At the r2SCAN on r2SCAN+rVV10 geometries level, intact adsorbed BBr3 on α-cristobalite SiO2(101) with 4.9 single silanols per nm² (coverage 0.61 per nm²) shows a shift of the vacuum level by the adsorbate (relative to the adsorbate-free surface) of 0.55 eV.